Computed values

CuSbTe (C2/m), (100) facet
functional: r2SCAN
DFT-r2SCAN adsorption energy of atomic oxygen: 1.198 eV
ΔE_OOH* (r2SCAN): 3.72 eV
ΔE(O*) − ΔE(OOH*) computed with r2SCAN: -2.53 eV

Bi2AuLa (P4/nmm)
functional: r2SCAN
DFT-r2SCAN adsorption energy of atomic oxygen: -0.872 eV
ΔE_OOH* (r2SCAN): 2.25 eV
ΔE(O*) − ΔE(OOH*) computed with r2SCAN: -3.12 eV